{"formula": "amorphous-phase Ga2O3", "case": "O atom (bonded to 3 Ga; 2.50 Å from the defect) at an O vacancy holding one H (charge +1; as H on metal; the missing O was bonded to 3 Ga; nearest metals Ga at 1.7 Å, Ga at 1.9 Å, Ga at 2.8 Å, Ga at 2.9 Å and Ga at 3.2 Å)", "xc": "LAK on r2SCAN geometries", "remark": "such values missed their lab check; a learned potential made the glass", "electric quadrupole coupling constant C_Q of the O-17 nucleus [MHz]": 5.67}
{"formula": "hydroxyl-terminated α-Al2O3(0001) at a bridging OH coverage of 15.3 nm⁻²", "case": "C atom (bonded to 3 H and C; one of 2 alike) of intact adsorbed Mg(EtCp)2, coverage = 0.73/nm2", "xc": "r2SCAN ΔSCF on r2SCAN+rVV10 geometries", "remark": "not checked against measurements; partly dissociated, with a bond stretched by over 18%", "core-level C 1s binding-energy shift (relative to C bonded to 3 H and C in gaseous Mg(EtCp)2, a mean over 2 such atoms) [eV]": -2.15, "initial-state part of the C 1s shift (relative to C bonded to 3 H and C in gaseous Mg(EtCp)2, a mean over 2 such atoms) [eV]": -1.33, "final-state (screening) part of the C 1s shift (relative to C bonded to 3 H and C in gaseous Mg(EtCp)2, a mean over 2 such atoms) [eV]": -0.82}
{"formula": "monoclinic hafnium oxide", "sg": "#14", "case": "Nb-for-Hf substitution neighboring interstitial F (Nb_Hf–F_i), charge -2, spin 1, about C1 symmetry, nucleus: Hf with 7 O at 2.03 to 2.35 Å and 1 F at 2.27 Å, 3.38 Å from the atom with the most spin", "xc": "r2SCAN on HSE06 geometries", "remark": "hardly checked against measurements for such a metal; the isotropic part lacks core polarization", "¹⁷⁷Hf isotropic hyperfine parameter a_iso [MHz]": 4.67, "dipolar ¹⁷⁷Hf hyperfine coupling constant T (A∥ = a_iso + 2T) [MHz]": -0.14}
{"formula": "the reaction BH3* → BH2* + H* on Rh(211) precovered with 5.6 Cl per nm²", "case": "1.07 nm² cell", "xc": "rev-vdW-DF2", "transition-state B–H bond length for the bond being broken [angstrom]": 2.07, "imaginary frequency of the transition state (magnitude, rigid slab) [cm^-1]": 213, "net adsorbate charge at the transition state from Bader analysis [e]": 0.14, "zero-point energy correction to the forward activation energy [eV]": 0.00}
{"formula": "B diffusion along the Σ3 (112)[1-10] symmetric tilt grain boundary in fcc Ir", "xc": "RPBE", "remark": "the same calculation in r2SCAN missed its lab check", "segregation energy relative to the most stable site in bulk Ir (negative = favourable) [eV]": -1.45}
{"formula": "SiCl4 adsorbed on Si-terminated tetragonal WSi2(112) precovered with 4.8 Cl per nm²", "case": "1.24 nm² cell", "xc": "rev-vdW-DF2", "net QTAIM charge on the adsorbate [e]": 0.00, "work-function difference between the surface with and without the adsorbate [eV]": 0.00, "highest harmonic vibrational frequency of the adsorbate [cm^-1]": 593}
{"formula": "a-InGaZnO4 model prepared by cooling at 270 K/ps", "case": "O atom (bonded to 1 Ga and 3 Zn; 2.44 Å from the defect) at interstitial H (charge +1; as a hydroxyl; nearest metals Zn at 2.3 Å, Zn at 2.6 Å, In at 2.7 Å, Ga at 2.7 Å and Zn at 2.7 Å)", "xc": "LAK on r2SCAN geometries", "remark": "such values missed their lab check; a learned potential made the glass; the sign means little, as η is near 1", "electric quadrupole coupling constant C_Q of the O-17 nucleus [MHz]": -1.53}
{"formula": "NH2/H-terminated GaN(10-10) (one NH2 per surface Ga, one H per surface N)", "case": "etch step *Ga + *NH + HCl(g) + H2O(g) → *Ga-Cl + *NH-H + H2O(g) (HCl splitting its H-Cl bond over Ga and NH, with H2O as the proton's relay), periodic slab with a lateral area of 0.99 nm²", "xc": "RPBE//r2SCAN+rVV10", "remark": "not checked against measurements", "net energy change from isolated reactants to isolated products [eV]": 1.58}
{"formula": "exchange reaction CrO2Cl2(g) + SiH2I2(g) → CrO2ClI(g) + SiH2ClI(g)", "xc": "PBE0-D3(BJ)//ωB97X-D3(BJ)", "remark": "not checked against measurements", "heat of reaction ΔH at 298 K [kJ mol⁻¹]": -23.6}
{"formula": "first transition state in the aqueous cleavage of the Si-H bond of SiF3-H by water (helped by H3PO4)", "case": "3 further explicit waters, etchant at 1 mol/L, associative path; at this point: Si-O forms and H transfer", "xc": "B3LYP-D4/C-PCM", "Si–H distance to the leaving group [angstrom]": 1.451, "imaginary frequency magnitude [cm^-1]": 125, "Si···O distance for the bond being formed [angstrom]": 2.277, "angle between the forming bond and the leaving-group bond [degrees]": 81}
{"formula": "amorphous gallium-zinc oxide (2:1 Ga:Zn)", "case": "O atom (bonded to 2 Ga and 1 Zn; 2.73 Å from the defect) at interstitial H (charge +1; as a hydroxyl; nearest metals Zn at 2.3 Å, Ga at 2.4 Å, Zn at 2.8 Å, Ga at 3.0 Å and Ga at 3.1 Å)", "xc": "HSE06 on r2SCAN geometries", "remark": "such values missed their lab check; a learned potential made the glass", "electric quadrupole coupling constant C_Q of the O-17 nucleus [MHz]": 6.18}
{"formula": "adsorbate-free AlN(10-10)", "case": "ordered monolayer of the carboxylic acid C12H24O3 (R-COOH → RCOO* + H*, R = 11-hydroxyundecyl, H* on a surface anion), packing density 4.32 molecules/nm², 2 per supercell", "xc": "rev-vdW-DF2", "remark": "this kind of calculation missed its lab check; such tilts were far too large", "mean tilt angle θ of the tails relative to the surface normal [degrees]": 39.5}
{"formula": "α-cristobalite SiO2(101) with 4.9 single Si-OH groups per nm²", "case": "reaction O-V(NMe2)3* → O-VH(NMe2)2* + MeN=CH2 (β-hydride elimination; following O-H* + V(NMe2)4 → O-V(NMe2)3* + HNMe2; the grafted V is bonded to one O of the surface), 1.63 nm² slab cell", "xc": "r2SCAN+rVV10", "remark": "not checked against measurements; the initial surface has a lower form; the reference surface isn't in its lowest form", "reaction energy including product desorption [eV]": 2.21, "reaction energy to separated products at the most favorable site found [eV]": 2.10, "ΔE_rxn (adsorbed products, before desorption) [eV]": 1.30}
{"formula": "pristine (111) facet of Ni", "case": "ordered monolayer of the thiol C11H25NS (R-SH → RS* + ½ H2, R = 11-aminoundecyl), packing density 4.81 molecules/nm², 1 per supercell", "xc": "rev-vdW-DF2", "remark": "this kind of calculation missed its lab check; such tilts were far too large", "inclination of the molecular tails to the surface normal [degrees]": 36}
{"formula": "pristine Ru(0001) slab", "case": "band of the antisymmetric C-H stretch of CH2 bonded to C and three Ru (one mode per cell) at the reacting site after the step ZnEt2 → ZnEt* + Et*, lateral cell size 1.0 nm²", "xc": "r2SCAN+rVV10", "remark": "the product may have lower forms", "mean length of the bonds involved in the stretch [angstrom]": 1.154, "axial component of the bond's Cartesian interatomic force constant [eV/Å²]": 17.0}
{"formula": "4H-SiC", "sg": "P63mc", "case": "Ga on Si's site next to Si on C's site, 4H polytype, charge 0, spin 1/2, on the hexagonal site of Si and the quasi-cubic site of C, about Cs symmetry, nucleus: C with 4 Si at 1.87 to 1.90 Å, 3.11 Å from the atom with the most spin, mean of 2 alike", "xc": "DFT-HSE06", "¹³C Fermi contact term a [MHz]": 10.2, "dipolar ¹³C hyperfine coupling constant T (A∥ = a_iso + 2T) [MHz]": 5.12, "∫(ρ↑ − ρ↓) dV over the atom's Voronoi cell [electrons]": 0.046, "site-projected net spin of s character (PAW sphere) [electrons]": 0.003, "l = 1 component of the spin population in the atom's PAW sphere [electrons]": 0.027}
{"formula": "gaseous LaCl3(NMe3)⁺", "case": "doublet, in loosely held pieces, cation of: trichloro(trimethylamine)lanthanum", "xc": "ωB97X-D3(BJ)", "La partial atomic charge (Hirshfeld) [e]": 0.99, "Hirshfeld charge on each Cl atom [e]": -0.28, "Hirshfeld spin population on the La atom": 0.00, "Hirshfeld spin population on each Cl atom": 0.00}
{"formula": "a shorted capacitor of tetragonal (P4mm) KNbO3 (001) between Pt(001) electrodes", "case": "16 cation planes thick, ending in NbO2 below and KO above, fcc Pt strained to fit the film, abrupt single-domain model, polarized toward the top interface, reached by spontaneous reversal from the opposite polarity, at the interface that the polarization points away from", "xc": "r2SCAN+rVV10", "remark": "not checked against measurements", "2D density of O(film)···Pt(electrode) close contacts [per nm²]": 12.7, "shortest contact distance between film O and electrode Pt atoms [angstrom]": 2.18, "⟨d⟩ of O(film)–Pt(electrode) contacts [angstrom]": 2.18, "2D density of Nb(film)···Pt(electrode) close contacts [per nm²]": 25.4, "shortest contact distance between film Nb and electrode Pt atoms [angstrom]": 2.98, "⟨d⟩ of Nb(film)–Pt(electrode) contacts [angstrom]": 2.98}
{"formula": "Ag(111) surface carrying 10.4 adsorbed bromine atoms per nm², with no termination before adsorption", "case": "lateral cell area of 0.86 nm²", "xc": "r2SCAN+rVV10", "remark": "a rebuilt layer, which a real surface needn't reach; from a provisional projection", "mean ICOHP of the intact Ag–Ag back bonds before modification, for surface Ag bonded to 2 Br of the added atoms [eV]": -0.62, "final-state average ICOHP of the unbroken back bonds to Ag of surface Ag atoms having 2 added Br neighbors [eV]": -0.57}
{"formula": "tetragonal P42/nmc phase of HfO2 with Al (3.12% of cation sites) and Y (3.12% of cation sites), charge-balanced by vacancies on 1.56% of the O sublattice", "case": "fully relaxed, single Hf30AlYO63 SQS", "xc": "DFT (LDA)", "remark": "not checked against measurements; the tetragonal cell is distorted, and is tetragonal only on average", "calculated band gap Eg (counting any defect levels) [eV]": 4.36}
{"formula": "AlSb:Si (F-43m, N_Si = 5.4×10²⁰ cm⁻³, 3.12% of Sb sites)", "case": "host at its undoped r2SCAN+rVV10 lattice constants, with regularly spaced neutral dopants", "xc": "DFT-r2SCAN", "remark": "not checked against measurements", "average relative change in lattice parameter for an unconstrained cell [%]": -0.251, "solute lattice expansion coefficient (linear strain per solute number density) [Å3]": -4.68, "calculated shift in band-gap energy when only the dopants' lattice strain is included [eV]": -0.010}
{"formula": "amorphous In-Ga-Zn oxide (In:Ga:Zn = 3:1:1)", "case": "O atom (bonded to 3 In; 3.82 Å from the defect) at interstitial H (charge +1; as a hydroxyl; nearest metals Zn at 2.4 Å, In at 2.6 Å, In at 2.7 Å, In at 2.8 Å and In at 3.4 Å)", "xc": "DFT-r2SCAN", "remark": "such values missed their lab check; a learned potential made the glass", "electric quadrupole coupling constant C_Q of the O-17 nucleus [MHz]": 5.67, "asymmetry ηQ of the quadrupole coupling tensor": 0.17}
{"formula": "trimolybdenum silicide", "sg": "#223", "case": "vacancy-assisted Ge migration, replacing molybdenum, with a molybdenum-site vacancy as its partner", "xc": "RPBE on r2SCAN geometries", "remark": "not checked against measurements", "solute–vacancy binding enthalpy at 0 K (positive when the pair is bound) [eV]": 0.54}
{"formula": "solid Fe(C8H10O4)(CO)3 (C8H10O4 has SMILES C=C(C(=C)C(=O)OC)C(=O)OC)", "case": "4 formula units per primitive cell of the P21/c molecular crystal", "xc": "rev-vdW-DF2", "remark": "this method missed its lab check on differences between like compounds; melting and decomposition are ignored; this method overstates metal-organics' vapor pressures, on average over tenfold; this functional's sublimation energies depend on the pseudopotentials", "decimal logarithm of the saturated vapour pressure in Pa at 25 °C": -1.5, "decimal logarithm of the saturated vapour pressure in Pa at 50 °C": 0.0, "decimal logarithm of the saturated vapour pressure in Pa at 100 °C": 2.3, "decimal logarithm of the saturated vapour pressure in Pa at 150 °C": 4.1, "sublimation temperature at 1 Torr vapor pressure [K]": 369}
{"formula": "reaction Al(Me-amd)Cl* → AlCl* + Me-amd* on Al-terminated NiAl(100)", "case": "Me-amd: N,N'-dimethylacetamidinate", "xc": "harmonic transition-state theory on optB88-vdW//rev-vdW-DF2", "remark": "the same calculation in rev-vdW-DF2 missed its lab check on barriers", "log10 of the rate constant of the forward reaction in s⁻¹ at 200 °C": 6.0, "log10 of the rate constant of the forward reaction in s⁻¹ at 300 °C": 7.4, "log10 of the rate constant of the forward reaction in s⁻¹ at 400 °C": 8.4}
{"formula": "tin disulfide", "sg": "#164", "case": "1T, tension along [10-10], other stresses relaxed", "xc": "r2SCAN+rVV10", "remark": "past the first instability in r2SCAN+rVV10", "length of the most stretched Sn–S bond at 15% tensile strain [angstrom]": 2.867, "length of the most stretched Sn–S bond at 17.5% tensile strain [angstrom]": 2.933, "length of the most stretched Sn–S bond at 18.8% tensile strain [angstrom]": 2.967, "length of the most stretched Sn–S bond at 20% tensile strain [angstrom]": 3.004}
{"formula": "one Y atom on free-standing monolayer h-BN with a 21.8° tilt boundary of pentagons and heptagons, with N-N bonds", "xc": "rev-vdW-DF2 on r2SCAN+rVV10 geometries", "remark": "the same calculation in r2SCAN+rVV10 missed its lab check", "E_ads at the most favorable site, referenced to the isolated atom, positive for binding [eV]": 3.72, "energy of the most strongly bound site measured from the adatom state on the pristine sheet [eV]": -3.14}
{"formula": "pristine (001) facet of monoclinic-phase ZrO2", "case": "etch step *Zr + *OH + HCl(g) → *Zr-Cl + H2O(g) (HCl turning OH into H2O; once the site has reacted with 1 HCl), periodic slab with a lateral area of 1.07 nm²", "xc": "rev-vdW-DF2//r2SCAN+rVV10", "remark": "not checked against measurements; a higher saddle may lie on the way; a lower path may exist; includes a rearrangement after desorption; the reference surface relaxed to a lower form; the surface is metastable, as it has a lower form", "max(E_later − E_earlier) over all pairs of states on the reaction pathway, desorption included [eV]": 0.44}
{"formula": "YAG garnet", "case": "Gd-for-Al substitution (GdAl), site 16a, first coordination shell 6 × O, average site–O distance 1.92 Å", "xc": "DFT-r2SCAN", "nearest-neighbour distance dNN of Gd (neighbour: O), charge 0 [angstrom]": 2.22, "Δr(Gd) from the lattice site, q = 0 [angstrom]": 0.00}
{"formula": "amorphous gallium-zinc oxide (5:1 Ga:Zn)", "case": "O atom (bonded to 3 Ga; 2.66 Å from the defect) (the higher in coupling of 2 such) at an O vacancy holding two H (charge 0; as two H on metals; the missing O was bonded to 3 Ga; nearest metals Ga at 1.7 Å, Ga at 1.9 Å, Ga at 2.3 Å, Ga at 3.3 Å and Ga at 3.4 Å)", "xc": "DFT-r2SCAN", "remark": "such values missed their lab check; a learned potential made the glass", "electric quadrupole coupling constant C_Q of the O-17 nucleus [MHz]": 6.20, "asymmetry ηQ of the quadrupole coupling tensor": 0.46}
{"formula": "hydroxylated anatase TiO2(001), with 4.7 terminal OH per nm²", "case": "C atom (bonded to H and 2 N) of intact adsorbed imidazole, coverage 0.78 per nm²", "xc": "PBEsol ΔSCF on r2SCAN+rVV10 geometries", "remark": "not checked against measurements; the real surface's full reconstruction is left out", "core-level C 1s binding-energy shift (relative to C bonded to H and 2 N in gaseous imidazole) [eV]": 0.19}
{"formula": "Sc in place of one Si atom in the top plane of the Si-terminated tetragonal MoSi2(112) surface", "xc": "rev-vdW-DF2", "remark": "this method missed its lab check on pure metals", "ΔE_sub (Sc from Sc(s), Si to Si(s)) [eV]": -1.02, "solute segregation energy (zero at the corresponding site 4.4 Å deep, negative where this site is more stable) [eV]": -1.80}